Simulation summary

## Hf5Al2N3 (R-3m, #166), ε_[11-20] = +0.5%, uniaxial
GGA-PBEsol results
density of states N(E) averaged over approximately EF ± 0.2 eV: 0.343 states/eV per atom
energy relative to the unstrained structure: 0.331 meV atom⁻¹
axial stress under uniaxial loading (tensile positive): 1.498 GPa

## TiIrCo4 (F-43m, #216)
PBEsol+DMFT results
calculated band gap Eg: 0.00 eV

## K2Ag3Br5 (C2/m, #12)
r²SCAN results
mass per unit volume: 4.558 g/cc
mean NN distance: 2.880 Å
cell length a: 14.83 Å
unit cell dimension b: 4.359 Å
unit-cell edge length c: 10.74 Å
conventional unit cell angle β: 122.7 °

## GdY3Ti4O12 (Pm, #6)
HSE results
remark: not the ground state
net spin moment: 0.55 μB/atom

## ordered Sn0.25Ge0.625Si0.125 (Pmm2, #25)
r²SCAN results
cell length a: 4.149 Å
unit cell dimension b: 4.156 Å
unit-cell edge length c: 11.77 Å
mass per unit volume: 5.145 g/cc
mean NN distance: 2.509 Å

## In2Ti2O7 (C2/m, #12), +2% isotropic strain within the (001) plane
B1WC results
calculated smallest valence-to-conduction band gap at the same k-point: 4.479 eV

## CuCN (P6mm), on the lattice of AuCN
PBEsol+D3(BJ) results
remark: doubtful: it relaxed to a cell whose proportions differ from the given one's by over 8%
mh* (harmonic average over directions): 2.374 m_e

## IrCo3 (P-6m2)
MACE-MPA-0 (machine-learned potential) results
remark: not the ground state
mean atomic volume: 12.1 Å³ per atom